Computed values

rev-vdW-DF2 predicts that a parallel bilayer of MoSi2N4 midway between AbBcBbA BcCaCcB and AbBcBbA CaAbAaC stacking (sites lettered from the bottom, anions in capitals, doped by two symmetric gates, carriers at 300 K, atoms held fixed) (remark: not checked against measurements) has an electronic free energy relative to AbBcBbA BcCaCcB stacking with 3×10¹³ holes per cm² of 11.49 meV per unit cell, an electronic free energy relative to AbBcBbA BcCaCcB stacking with 1×10¹³ holes per cm² of 11.52 meV per unit cell, an electronic free energy relative to AbBcBbA BcCaCcB stacking with 0.3×10¹³ holes per cm² of 11.45 meV per unit cell, an electronic free energy relative to AbBcBbA BcCaCcB stacking with no carriers of 11.38 meV per unit cell, an electronic free energy relative to AbBcBbA BcCaCcB stacking with 0.3×10¹³ electrons per cm² of 11.45 meV per unit cell and an electronic free energy relative to AbBcBbA BcCaCcB stacking with 1×10¹³ electrons per cm² of 11.49 meV per unit cell.